First-principles data

Calculations on Si substituting for Ru at the coincidence interface of RuAl(110) with Si-terminated 3C-SiC(111) (one solute atom per 1.64 nm², matched at 13:20 surface cells, rotated by 16.1°, SiC strained by 0.8% and -1.3%) with RPBE (remark: not checked against measurements; an idealized interface, with no sites tried inside the SiC) yield a ΔE_seg for the lowest-energy segregation site, bulk RuAl substitutional reference (negative = attractive) of -0.78 eV.
Calculations on an O atom (bonded to 1 In and 2 Ga; 2.73 Å from the defect) at an O vacancy (charge +2; the missing O was bonded to 3 In and 1 Ga; nearest metals In at 2.0 Å, Ga at 2.2 Å, In at 2.4 Å, In at 2.8 Å and Zn at 3.5 Å) in a-InGaZnO4 at a low density of 4.75 g/cm³ with r²SCAN (remark: such values missed their lab check; a learned potential made the glass) yield a NQCC C_Q for ¹⁷O of 4.05 MHz and a quadrupole asymmetry parameter η of 0.45.
With ωB97M-V/C-PCM//B3LYP-D4, we obtain for the aqueous oxidation of the Ge-Si bond of GeH2(OH)-SiH3 (a cluster model of SiGe) by H2O2 (3 further explicit waters, etchant at 1 mol/L, multistep oxidation) (remark: this method missed its lab check; ωB97M-V's barriers for Ge and SiGe are far above those from measured etch rates) a Gibbs free energy barrier at 25 °C (largest rise from the reactants or any preceding minimum) of 89.0 kJ/mol and a log10 of the Eyring rate constant per bond (s⁻¹) at 25 °C and 1 M etchant of -2.8.
With PBEsol + non-self-consistent spin-orbit coupling on rescaled r2SCAN geometries, we obtain for a freestanding 3.94 nm (100) film of Mo [Im-3m] (25-monolayer film, J ∥ [001], 300 K) (remark: not checked against measurements) a ballistic conductance per unit width G/W of 40.7 G₀/nm, a Sharvin conductance per unit area of 0.805 ×10¹⁵ S/m², a ballistic G/A as a fraction of the bulk value of 0.622 and a conductivity normalised by its bulk value at the same constant τ of 0.427.
With transition-state theory on HSE06-D3(BJ)//r2SCAN+rVV10, we obtain for the reaction O-H* + HfCp(NMe2)3 → O-Hf(C5H5)(NMe2)2* + HNMe2 (HfCp(NMe2)3 = (cyclopentadienyl)tris(dimethylamido)hafnium) at a full inhibitor layer of 1,2,4-triazole (bound by triazole + OH* → C2H2N3* + H2O; 3.4 per nm²), less one molecule per cell, on OH-terminated amorphous SiO2 (4.1 OH nm⁻²) (A = 1.45 nm², P = 10 Pa) (remark: not checked against measurements; one patch of a glass that a learned potential made; the slab has a lower form; with estimated vibrations) an Arrhenius desorption energy E_des of the gaseous product, T = 250 °C of 0.67 eV and a base-10 logarithm of the product desorption rate constant in s⁻¹ at 250 °C of 12.6.
With r²SCAN, we obtain for S substituting for Co at the coincidence interface of B20 CoSi(001) with Ru(0001) (1 solute per 0.96 nm², 5:15 surface unit cell match, twist angle 11.6°, Ru strain 2.5% and -1.4%) (remark: not checked against measurements; an idealized interface, with no sites tried inside the Ru; the host has moments that may be an artifact; the interface was relaxed in a higher electronic state; the conductor would break within itself first) an E_seg,FS (substitutional site in bulk CoSi, solute on the CoSi fracture surface, negative if favourable) of -5.51 eV.
With ωB97M-V/SMD//B3LYP-D4 with 12 explicit outer waters, we obtain for the aqueous equilibrium [TaO(C2H4NO2)(OH)2(H2O)] ⇌ [TaO(C2H4NO2)(OH)3]⁻ + H⁺ (ligand, in any protonation state: glycinate) (remark: this method missed its lab check; the method's mean absolute error on like measurements is 1.6 log units) a pKa value at 25 °C of 6.4 and a ΔrG⦵(25 °C) of 36.6 kJ/mol.
With r2SCAN+rVV10, we obtain for a C atom (in C2H11AlHfN3; bonded to 3 H and Al; C-Al 2.00 Å) of the adsorbed product of the step Hf-N-H* + AlMe3 → Hf-N-AlMe2* + CH4 (earlier: HfCl4 binds at N-H and loses Cl as HCl, then NH3 replaces the grafted group's Cl with NH2, releasing HCl (three times)) on β-Si3N4(0001) with 6.0 NH2 and 6.0 NH per nm² (coverage 0.67 per nm²) (remark: the product may have lower forms) a bonded C–H distance of 1.10 Å and a height z (z = 0 at the top heavy atom of the adsorbate-free surface) of 2.8 Å.
With HSE, we obtain for the Σ19 (331)[1-10] symmetric tilt grain boundary in diamond-cubic C (remark: not checked against measurements) a work of separation of the interface of 8.98 J m-2.
With LDA, we obtain for wurtzite GaN with Gd on 16.7% of the cation sites ((0001) film at -1% biaxial strain, one quasi-random Ga40Gd8N48 cell, lowest unconstrained path found for polarization reversal in 48 formula units) (remark: not checked against measurements) a transition-state energy for polarization switching, relative to the initial polar state of 98.1 meV per formula unit.
Calculations on interstitial oxygen in cubic BN (charge state q = 0) with r²SCAN yield a minimum principal value of the onsite force-constant tensor Φii of the oxygen atom of 13.8 eV/Å², a middle eigenvalue of the on-site force-constant matrix of O of 43.2 eV/Å² and an on-site spring constant k_max of oxygen in the direction of greatest stiffness of 76.0 eV/Å².
Calculations on trimethylaluminium adsorbed on a full inhibitor layer of bis(dimethylamino)dimethylsilane (bound by SiMe2(NMe2)2 → SiC6H17N2* + ½ H2; 1.9 per nm²) on pristine Ru(0001) (surface cell area 1.57 nm²) with r2SCAN+rVV10 yield a closest Al···N contact, Al of the molecule to N of an inhibitor of 2.08 Å, a vertical position of the precursor's Al atom relative to the topmost non-hydrogen atom of the unperturbed layer, positive above of 1.1 Å and a net Bader charge of the adsorbed molecule of -0.01 e.
Calculations on interstitial C in zinc-blende AlP [F-43m] with HSE (remark: a lower state may be missing; this method missed its lab check) yield an E(0/+) - E_VBM of 0.86 eV, an E_CBM - E(0/+) of 1.43 eV, an E(−/0) - E_VBM of 1.76 eV and an E_CBM - E(−/0) of 0.52 eV.
Calculations on Al4Ca [I4/mmm] (Al-rich by 0.2 at.%) with r2SCAN + transition-state theory with r2SCAN vibrations (remark: this method missed its lab check on diffusion in compounds; a lower path may exist) yield an Ea of the formula-unit net-transport diffusivity (not tracer) at 300 °C, ∥ c of 5.65 eV, a common logarithm of the c-axis net-transport diffusivity (not the tracer value) of whole formula units in cm²/s at 100 °C of -70.0, a common logarithm of the c-axis net-transport diffusivity (not the tracer value) of whole formula units in cm²/s at 300 °C of -43.8, a common logarithm of the c-axis net-transport diffusivity (not the tracer value) of whole formula units in cm²/s at 400 °C of -36.3, a c-axis Arrhenius prefactor of the net-transport diffusivity of formula units, non-tracer of 800000 cm²/s and a ΔV* of the net-transport diffusivity of whole formula units (not tracer), along c of 1.58 atomic volumes.
With transition-state theory on optB88-vdW//r2SCAN+rVV10, we obtain for the reaction Hf(NMe2)4 → C8H23HfN4* + H* (by C-H scission; Hf(NMe2)4 = tetrakis(dimethylamido)hafnium) at a full inhibitor layer of hexafluoroacetylacetone (enol) (bound by Hhfac → C5HO2F6* + ½ H2; 2.7 per nm²) on pristine Cu(111) (A = 1.48 nm², P = 10 Pa) (remark: not checked against measurements; the inhibitors move aside, over an unknown barrier; with estimated vibrations) an Arrhenius activation energy of the reaction from the adsorbed state at 250 °C of 0.93 eV, a common logarithm of the forward reaction rate coefficient (per second, from the adsorbed state) at 250 °C of 1.0, a log10(k_rev/s⁻¹) at 250 °C of 7.8 and a log10 γ (γ = reaction probability per collision) at 250 °C of -11.2.
With r²SCAN, we obtain for an N vacancy near the interface of a Si3N4 layer on the polar faces of Al0.25Ga0.75N (3.3 Å into the Al0.25Ga0.75N from interface 2 (N-face (000-1) Al0.25Ga0.75N against Si3N4), site bonded to 1 Al + 3 Ga) (remark: one site in one model; the same calculation in HSE06 missed its lab check) a disproportionation energy U_eff for 2 D^q → D^(q+1) + D^(q−1), q = +1 of 2.31 eV, a disproportionation energy U_eff for 2 D^q → D^(q+1) + D^(q−1), q = 0 of -0.50 eV and a disproportionation energy U_eff for 2 D^q → D^(q+1) + D^(q−1), q = -1 of 1.52 eV.